* low-density amorphous structure of InGaZnO<sub>4</sub> at 5.53 grams per cubic centimetre, O atom (neighbours Ga at 1.83 Å (which has 4 O), Zn at 2.00 Å (5 O), In at 2.12 Å (4 O); 2.41 Å from the defect) at an O vacancy holding one H (charge 0; as H on metal; the missing O was bonded to 1 In and 2 Ga; nearest metals Ga at 1.7 Å, In at 2.3 Å, Ga at 2.5 Å, Ga at 3.5 Å and Zn at 3.6 Å): r²SCAN (remark: not checked against measurements; a learned potential made the glass; it may ionize in a larger cell; this form is never the stable one in HSE06) A<sub>iso</sub>(¹⁷O) -51.6 MHz, ¹⁷O hyperfine coupling A<sub>xx</sub> (smallest-magnitude principal value) -41.8 MHz, ¹⁷O HFC tensor principal value of intermediate magnitude -41.9 MHz, largest-magnitude principal component of the oxygen-17 hyperfine interaction -71.2 MHz
* Co_2 on clean TiC(100), energetically best arrangement flat on the substrate: r²SCAN+rVV10 r<sub>min</sub>(Co-Co) within the cluster 2.39 angstrom, min. distance to a surface carbon atom 1.82 angstrom, cluster net charge from Bader analysis 0.27 e, cluster net spin magnetic moment from Hirshfeld analysis 4.6 Bohr magnetons, E<sub>adh</sub>, frozen free-cluster reference (positive = bound) 4.92 eV
* SiI<sub>3</sub> on Si-terminated CoSi<sub>2</sub>(111): rev-vdW-DF2 (remark: some starts fell apart, so it may be short-lived) net Bader charge of the adsorbate -0.08 e, ΔΦ upon adsorption (1 adsorbate per 1.12 nm²) -0.19 eV, maximum harmonic vibrational wavenumber of the adsorbate 344 cm-1
* OH-terminated α-Al<sub>2</sub>O<sub>3</sub>(0001) with a bridging-OH coverage of 15.3 per nm², reaction O-H* + O-SiHCl2* → (O)2SiHCl* + HCl (later ligand exchange; following O-H* + SiHCl3 → O-SiHCl2* + HCl; the grafted Si is bonded to one O of the surface), surface supercell of 1.37 nm²: rev-vdW-DF2//r²SCAN+rVV10 (remark: r2SCAN+rVV10 missed its lab check on barriers) ΔE‡ 0.44 eV, ΔE‡_rev (adsorbed products) 0.18 eV, energetic span δE, max(E<sub>j</sub> − E<sub>i</sub>) with state j after state i, desorption included 0.55 eV
* Be_In point defect in suspended monolayer InSe: rev-vdW-DF2 (remark: such values missed their lab check) trap level E<sub>t</sub> − E<sub>v</sub> (0/+1) 0.56 eV, trap depth E<sub>c</sub> − E<sub>t</sub> (0/+1) 0.90 eV, (+1/0) transition level referenced to vacuum -5.60 eV, trap level E<sub>t</sub> − E<sub>v</sub> (-1/0) 0.85 eV, trap depth E<sub>c</sub> − E<sub>t</sub> (-1/0) 0.61 eV, (0/-1) transition level referenced to vacuum -5.31 eV
* a single Mo adatom on bare β-Mo2N(001): rev-vdW-DF2 (remark: the adatom is metastable, as it's lower once it enters or rearranges the surface) shortest distance to an Mo atom at the most stable adsorption site 2.51 angstrom, adatom z coordinate at its ground-state site, with the clean surface's topmost atom at z = 0 1.13 angstrom, Bader charge q in the most favorable site -0.09 e, adatom local spin magnetic moment, magnitude, by Hirshfeld analysis at the energetically most favorable site 0.00 Bohr magnetons
* GaAs (F-43m), Si on Ga's site at the antiphase boundary on (110), after sliding sideways from the ideal structure, charge +1: r²SCAN (VASP) Bader charge of Si at the site nearest the fault plane 0.8 e, minimum Si–As separation for the site nearest the fault plane 2.391 angstrom, off-site shift Δr(Si) at the site closest to the fault 0.05 angstrom, QTAIM charge of Si at a site remote from the fault 1.1 e, smallest silicon–arsenic separation well away from the fault 2.389 angstrom, distance of the Si atom from its ideal site in the bulk-like region far from the fault 0.01 angstrom
* amorphous Si3N4 with 4.3 NH2 and 4.3 NH per nm², tetrakis(dimethylamido)molybdenum adsorbed on a full inhibitor layer of acetic acid (bound by AcOH + NH2* → C2H3O2* + NH3; 4.3 per nm²), 1.16 nm² cell: transition-state theory on r²SCAN+rVV10 (remark: not checked against measurements; one patch of a glass that a learned potential made; the slab has a lower form; with estimated vibrations) Arrhenius parameter E<sub>a</sub> of molecular desorption at 250 °C 0.58 eV, log10 of the pre-exponential factor for molecular desorption in s⁻¹ at 250 °C 18.6, lg(k<sub>des</sub>/s⁻¹), molecular desorption, T = 150 °C 11.7, lg(k<sub>des</sub>/s⁻¹), molecular desorption, T = 250 °C 13.0
* β-Ga2O3 (C2/m), vacancy of O, charge +1, spin 1/2, on the O site with 3 Ga at a mean 1.91 Å, about Cs symmetry, nucleus: Ga with 5 O at 1.90 to 2.03 Å, 3.49 Å from the atom with the most spin, mean of 2 alike: HSE06 (remark: this charge is never the stable one; the isotropic part lacks core polarization) isotropic hf interaction constant a of ⁶⁹Ga 89.3 MHz, ⁶⁹Ga anisotropic hyperfine parameter b (A∥ = a + 2b) 7.46 MHz
* amorphous fluorinated silicon oxide (SiOF) with 7 at.% fluorine (simulation cell Si<sub>36</sub>F<sub>8</sub>O<sub>68</sub>), one H2 molecule: r²SCAN+rVV10 (remark: not checked against measurements; the glass is a bond-switching model) solution energy at the most stable site (relative to the free gas, negative if bound, median of 5 cells) -0.12 eV, ΔE<sub>sol</sub> with ZPE (most stable site, relative to the free gas, < 0 if bound, median of 5 cells) -0.07 eV
* an O vacancy with added H near the interface of amorphous Al2O3 on amorphous InGaZnO4, 6.6 Å into the amorphous InGaZnO4 from interface 2: HSE06 (remark: one site in one model; includes a wider rearrangement of the stack; the passivant doesn't stay bonded at the defect; not checked against measurements) H binding energy at fixed charge state q = +1 (free-atom reference, positive = bound) 3.13 eV, detachment energy of hydrogen as a free atom when the Fermi level lies at the conduction band edge of amorphous InGaZnO<sub>4</sub> 2.76 eV
* tantalum silicide TaSi<sub>2</sub> (P6<sub>2</sub>22, No. 180), Ag impurity, Δμ<sub>i</sub> ≤ 0 and vacancy E<sub>f</sub> ≥ 0 as the only bounds on the rich limits, no limits from other compounds: PBEsol on r²SCAN geometries (remark: the same calculation in r2SCAN missed its lab check) equilibrium activation energy for diffusion by the Si vacancy mechanism, relative to its most stable site (Ta-rich limit) 2.31 eV, equilibrium activation energy for diffusion by the Si vacancy mechanism, relative to its most stable site (Si-rich limit) 3.20 eV
* the reaction CCNH2* → CCNH* + H* on Ni/Si-terminated NiSi(111): rev-vdW-DF2 nitrogen-hydrogen distance in the activated complex (bond being broken) 1.61 angstrom, rigid-slab imaginary frequency at the first-order saddle point, given as a positive number 670 cm-1, Bader charge on the adsorbate in the transition state (net) -2.21 e, E<sub>ZPE</sub>(TS) − E<sub>ZPE</sub>(IS) -0.22 eV
* I_ad on Ir(111): detailed balance with unit sticking on RPBE//rev-vdW-DF2 (remark: the same calculation in rev-vdW-DF2 missed its lab check on binding energies) log10(k<sub>d</sub>/s⁻¹) for desorption at 200 °C -10.6, log10(k<sub>d</sub>/s⁻¹) for desorption at 300 °C -6.3, log10(k<sub>d</sub>/s⁻¹) for desorption at 400 °C -3.2
* single Co atom on freestanding monolayer 1H-MoTe<sub>2</sub> with an O_Te substitutional defect in the upper face: r²SCAN+rVV10 (remark: not checked against measurements) through-sheet diffusion barrier from above, starting at the landing site 0.95 eV, through-sheet diffusion barrier from below, starting at the landing site 0.26 eV, energy barrier for passing through the monolayer from its lowest-energy site 1.10 eV
* single Sb atom on free-standing monolayer 1H-WS<sub>2</sub> with a single W vacancy, at its final position after adsorption: r²SCAN+rVV10 (remark: this method missed its lab check) out-of-plane distance from the centre plane of the sheet 2.67 angstrom
* the gas-phase dissociative ionization e⁻ + TaCl4(SMe) → TaCl3(SMe)⁺ + Cl + 2 e⁻: ωB97M-V//ωB97X-D3(BJ) (remark: not checked against measurements) thermochemical threshold E<sub>th</sub>(0 K) 10.54 eV
* a single Rh adatom on bare NiAl(110): r²SCAN+rVV10 (remark: this method missed its lab check on metal adatoms) adsorption energy relative to the free atom (negative = bound) -4.603 eV
* amorphous SiO2 with 4.1 OH per nm², band of the Si-O stretch of OH bonded to Si (mixed with the motion of the slab's own bonds; the lower in wavenumber of 2 such; one mode per cell) at the reacting site before the step O-H* + Si(nPr)Cl3 → O-Si(nPr)Cl2* + HCl, 1.5 nm² cell: GGA-PBEsol (remark: such values missed their lab check in r2SCAN+rVV10; one small patch, and a learned potential made the glass; less sure, as it couples to atoms that were held) harmonic frequency 899 cm-1
* gas-phase reaction [In(vinyl)Cl2]2 → 2 In(vinyl)Cl2: a collision-limit estimate on CCSD(T)//PBE0-D3(BJ) (remark: not checked against measurements) log10(k∞,max/s⁻¹) at 200 °C 4.9, log10(k∞,max/s⁻¹) at 300 °C 7.4, log10(k∞,max/s⁻¹) at 400 °C 9.1
* the gas-phase ligand exchange ScBr3 + AlH(CH3)2 → ScHBr2 + Al(CH3)2Br: ωB97M-V//ωB97X-D3(BJ) (remark: not checked against measurements) enthalpy of reaction at 298 K 43.4 kJ mol⁻¹, Gibbs free energy of reaction at 100 °C and 1 bar 37.6 kJ mol⁻¹, Gibbs free energy of reaction at 200 °C and 1 bar 35.3 kJ mol⁻¹, Gibbs free energy of reaction at 300 °C and 1 bar 33.0 kJ mol⁻¹, Gibbs free energy of reaction at 400 °C and 1 bar 30.5 kJ mol⁻¹
* reaction intermediate of WOF4 + AlCl3 → WOClF3 + AlCl2F (ligand exchange, gas phase), in the singlet state, with the new bonds and those yet to be cleaved: ωB97X-D3(BJ) entropy with respect to the infinitely separated reactants (298 K, 1 bar) -165.5 J/(mol K), Hirshfeld partial charge summed over the first reactant's atoms 0.00 e
* CHCHCHO* → CHCHCO* + H* on Cu(111): harmonic transition-state theory on rev-vdW-DF2 (remark: this method missed its lab check on barriers) log10 k<sub>f</sub>(200 °C) in s⁻¹ 5.5, log10 k<sub>f</sub>(300 °C) in s⁻¹ 6.8, log10 k<sub>f</sub>(400 °C) in s⁻¹ 7.8, log10 of the site-normalized backward rate constant in s⁻¹ at unit coverages, 300 °C 9.7
* Si<sub>44</sub>N<sub>62</sub>H<sub>26</sub> supercell representing amorphous SiN:H with 20 at% H, reaction Si-H + H2 → Si-H + H2 of one molecule with one Si-H bond, for a single site chosen for its low-energy transition state, bond length 1.49 Å, the Si under attack bound to 1 H and 3 N and the departing H to 1 Si: rev-vdW-DF2 on r²SCAN+rVV10 geometries (remark: not checked against measurements; the glass is a bond-switching model) energy of the molecular precursor state relative to the gas-phase molecule plus the empty glass -0.01 eV
* SiHF<sub>2</sub>* on Si-terminated C54-TiSi<sub>2</sub>(111): r²SCAN+rVV10//rev-vdW-DF2 (remark: the same calculation in rev-vdW-DF2 missed its lab check) E<sub>f</sub> [HF(g)/SiH<sub>4</sub>(g)/H<sub>2</sub>(g) reference] -3.04 eV
* wurtzite Al<sub>0.75</sub>Sc<sub>0.25</sub>N:Zr with 6.25% cation-site substitution and 2.08% of cation sites vacant for charge compensation, (0001) film, +2% biaxial strain, one Al<sub>32</sub>Sc<sub>12</sub>Zr<sub>3</sub>N<sub>48</sub> SQS, single-domain: r²SCAN+rVV10 (remark: not checked against measurements) piezoelectric coefficient e<sub>31</sub> -0.61 C/m2, piezoelectric coefficient e<sub>15</sub> -0.10 C/m2, effective piezoelectric stress coefficient e<sub>31</sub>,f of a clamped film -2.95 C/m2
* polar orthorhombic (Pca21) ZrO2 with Y on 6.25% of the cation sites, compensating vacancies on 1.56% of the O sites and uncompensated vacancies on 3.12% of the O sites, stress-free, one quasi-random Zr30Y2O61 cell: r²SCAN (remark: not checked against measurements) polycrystalline bulk modulus in the Hill approximation 194 GPa, shear modulus (Voigt–Reuss–Hill average) 95 GPa
* Ta2N (P-31m), dissolved Co, rich limits set by the pure elements or spontaneous vacancies, ignoring other compounds: PBEsol on r²SCAN geometries (remark: not checked against measurements) activation energy for interstitial diffusion at equilibrium under Ta-rich conditions, referenced to the most stable site 2.97 eV, activation energy for interstitial diffusion at equilibrium under N-rich conditions, referenced to the most stable site 4.55 eV
* GaN (wurtzite), Mg content 4.17% and Zr content 4.17% of cation sites, fully relaxed, single Ga<sub>44</sub>Mg<sub>2</sub>Zr<sub>2</sub>N<sub>48</sub> SQS: GGA-PBEsol (remark: not checked against measurements) thickness coupling coefficient kt² 2.4 %
* shorted metal-ferroelectric-metal structure of Pca2_1 Hf<sub>0.5</sub>Zr<sub>0.5</sub>O<sub>2</sub>(001) with N-terminated VN(111) as top and bottom electrodes, 8 cation layers, ordered alloy, rock-salt VN strained to match the film, abrupt interfaces, single domain, polarization referenced to cubic fluorite: PBEsol with a finer k-mesh on r²SCAN+rVV10 geometries (remark: the same calculation in HSE06 missed its lab check; an electrode reconstructed; sensitive to spin) electron Schottky barrier height with polarization pointing away from the interface 1.69 eV, electron injection barrier at the electrode to which the polarization points 2.64 eV, p-type Schottky barrier with polarisation pointing away from the interface 2.42 eV, hole Schottky barrier height with polarization pointing toward the interface 1.46 eV
* GaN (wurtzite), Be content 12.5% and Si content 12.5% of cation sites, fully relaxed, single Ga<sub>36</sub>Be<sub>6</sub>Si<sub>6</sub>N<sub>48</sub> SQS: r²SCAN+rVV10 (remark: not checked against measurements) cell parameter a 3.104 angstrom, lattice constant c 5.058 angstrom
* hexagonal La<sub>2</sub>O<sub>3</sub>, Va<sub>O</sub> defect, q = +1, S = 1/2, O site (6 × La, mean distance 2.73 Å), ~D<sub>3d</sub>: DD-PBE0 on HSE06 geometries combined contribution of all lanthanum atoms to the net spin magnetisation 0.74 electrons, combined contribution of all oxygen atoms to the net spin magnetisation 0.26 electrons